The Ta_Hf–Lu_Hf center in m-HfO2 (charge -1, spin 1/2, about C1 symmetry, nucleus: Hf with 7 O at 2.06 to 2.25 Å, 3.43 Å from the atom with the most spin) was studied in DD-PBE0 on HSE06 geometries (remark: hardly checked against measurements for such a metal; the isotropic part lacks core polarization), where its Hf-177 isotropic HFCC equals 11.4 MHz and its dipolar ¹⁷⁷Hf hyperfine coupling constant T (A∥ = a_iso + 2T) equals 0.30 MHz.